{"compound": "GaBa3O5", "space_group": "No. 140", "method": "r²SCAN", "average volume per atom [Å3/atom]": 17.2}
{"compound": "In4TiLi3", "space_group": "No. 123", "method": "anisotropic Eliashberg theory in r2SCAN", "anisotropic Eliashberg Tc (r2SCAN, with any spin-orbit correction) [K]": 1.1}
{"compound": "Al2Ge2O7", "space_group": "C2/c", "method": "GGA-PBEsol", "shear modulus [GPa]": 60, "modulus of elasticity [GPa]": 153}
{"compound": "Ag2SiO3", "space_group": "Cmc21", "system": "(110) surface", "method": "r²SCAN", "specific surface energy [J m-2]": 0.60}